## triclinic GaInBAs3 [P1]
r2SCAN results
calculated widest gap near the Fermi level: 0.208 eV
calculated gap between filled and empty levels: 0.208 eV

## monoclinic Sn3Hf2S9Se [Cm], free-standing 2D crystal, 1L
HSE06+D3(BJ) results
calculated band gap: 1.9 eV

## tetragonal Sn4SbAs2 [I-42m], (101)-oriented surface, film 10.5 angstroms in thickness
PBEsol results
calculated band gap: 0.0 eV

## rhombohedral CuSrBaGe [R3m], (11-20)-oriented surface, film 4.3 angstroms in thickness
r2SCAN results
density of states within about 0.2 eV of the Fermi level: 0.590 states/eV per atom

## orthorhombic ZnLaMg4 [Pmma], v_{Zn} (q = 0) defect, vs. pure elements, 24 atoms/cell
PBEsol results
formation energy: 0.8 eV

## orthorhombic AuCu3La2As4 [C222]
PBEsol results
lattice constant a: 6.189 Å
lattice constant b: 6.221 Å
lattice constant c: 9.687 Å

## orthorhombic CdTe [Pnma], (100)-oriented surface, film 14.1 angstroms in thickness
SevenNet-0 (machine-learned potential) results
surface energy: 0.1 J/m2

## hexagonal AlZn2Pt [P6_3/mmc], Al_{Zn} (q = 0) defect, vs. pure elements, 32 atoms/cell
vdW-DF-cx results
remark: doubtful: it includes the strain energy of another functional's geometry
formation energy: -0.4 eV

## Co2HfSi2 [I4/mmm], Mg substituting for Co, 1 in 10
r2SCAN results
substitution energy: 2.4 eV

## Ba2Ag2Sn [C2/c], (010) surface, 6.3 Å film
r2SCAN results
work function: 2.4 eV

## monoclinic TaMg2N3 [C2/m], (010)-oriented surface, film 9.2 angstroms in thickness
HSE06 results
electron affinity: 3.6 eV

## WCr2 [Fd-3m], Ni substituting for Cr, 1 in 16
r2SCAN results
density of states within about 0.4 eV of the Fermi level: 1.123 states/eV per atom

## hexagonal ScInO3 [P6_3/mmc], (11-20)-oriented surface, film 3.4 angstroms in thickness
PBEsol results
surface energy: 1.0 J/m2

## tetragonal Ni2PtCo [I4/mmm], (100)-oriented surface, film 9.0 angstroms in thickness
optB88-vdW results
work function: 5.0 eV

## rhombohedral CaBaSbBr [R-3m], Sb_{i} (q = 0) defect, 32 atoms per supercell
HSE06 results
calculated widest gap near the Fermi level: 0.914 eV
calculated gap between filled and empty levels: 0.000 eV

## InPd2Ti2, thin (100)-oriented layer, film thickness ~11 Å, plane indexed on the ordered lattice
vdW-DF-cx results
remark: doubtful: the cells may be in different spin or electronic states, so their differences needn't come from the stated change
work function: 3.6 eV

## tetragonal TaZrScO6 [P4_2nm], (100)-oriented surface, film 9.6 angstroms in thickness
WC results
remark: doubtful: it includes the strain energy of another functional's geometry
surface energy: 1.3 J/m2

## tetragonal NiRhMg4 [I422]
r2SCAN results
lattice constant a: 6.170 Å
lattice constant c: 5.543 Å

## galena (PbS)
M08-HX results
calculated widest gap near the Fermi level: 2.999 eV
calculated gap between filled and empty levels: 2.999 eV
observed: band gap = 0.41 eV (direct)

## cubic IrNb3 [Pm-3n]
r2SCAN results
density of states within about 0.4 eV of the Fermi level: 0.699 states/eV per atom

## cubic Ir3Nb [Pm-3m], Mo_{Ir} defect, 1/24 substitution
HSE06 results
density of states within about 0.4 eV of the Fermi level: 0.296 states/eV per atom

## trigonal Pb2MgSe3 [P-3m1], Te_{Se} defect (next to 6 Pb), 1/12 substitution
LDA results
remark: doubtful: it includes the strain energy of another functional's geometry
substitution energy: 0.7 eV

## trigonal ZnCuTe2 [P3m1], (11-20)-oriented surface, film 4.1 angstroms in thickness
PBEsol+D3(BJ) results
density of states within about 0.2 eV of the Fermi level: 0.512 states/eV per atom

## orthorhombic Ag2C2N2TeS [Pmn2_1]
M06-SX results
calculated band gap: 3.0 eV